Calculated properties

| Formula | Case | Theory | Remark | ⟨ICOHP⟩ of intact Nb–Nb back bonds, before modification, surface Nb sites taking up 1 added I [eV] | Mean ICOHP of remaining niobium–niobium back bonds after the modification at surface Nb attached to 1 added I [eV] |
|---|---|---|---|---|---|
| Nb(110) surface carrying 9.8 adsorbed iodine atoms per nm², with no termination before adsorption | 0.92 nm^2 surface supercell | r2SCAN+rVV10 | a rebuilt layer, which a real surface needn't reach; from a provisional projection | -2.03 | -1.97 |